Simulation summary

We ran r2SCAN+rVV10 on HfO2 in the tetragonal P42/nmc structure with Ca replacing 3.12% of the cations, charge-balanced by vacancies on 1.56% of the O sites (on a (111) polar-phase template at +2% epitaxial strain, in its own energetically favored orientation, one Hf31CaO63 quasirandom configuration) (remark: the tetragonal cell is distorted, and is tetragonal only on average) and found that its mean Born effective charge of Ca is 2.55 e, its mean Born effective charge of Hf is 5.17 e and its mean Born effective charge of O is -2.59 e.
When Ca-W co-doped m-ZrO2 (P21/c), 6.25 cat% Ca and 6.25 cat% W (stress-free, Zr28Ca2W2O64 SQS supercell, one configuration) is calculated with r2SCAN+rVV10, the mean Born effective charge of Ca is 2.57 e, the mean Born effective charge of Zr is 5.33 e, the mean Born effective charge of W is 6.90 e and the mean Born effective charge of O is -2.63 e.
We ran r2SCAN+rVV10 on the P21/c monoclinic phase of Hf0.5Zr0.5O2 with Ca dopants at 3.12% of cation sites and charge-neutralizing O vacancies at 1.56% of sites (on a (111) polar-phase template at +2% epitaxial strain, in its own energetically favored orientation, one Zr16Hf15CaO63 quasirandom configuration) and found that its mean Born effective charge of Ca is 2.58 e, its mean Born effective charge of Hf is 5.17 e, its mean Born effective charge of Zr is 5.24 e and its mean Born effective charge of O is -2.60 e.
When polar orthorhombic (Pca21) ZrO2 with Ca on 3.12% of the cation sites and compensating vacancies on 1.56% of the O sites ((001) film, in-plane biaxial strain +2%, a single quasi-random Zr31CaO63 configuration) is calculated with r2SCAN+rVV10, the mean Born effective charge of Ca is 2.54 e, the mean Born effective charge of Zr is 5.34 e and the mean Born effective charge of O is -2.67 e.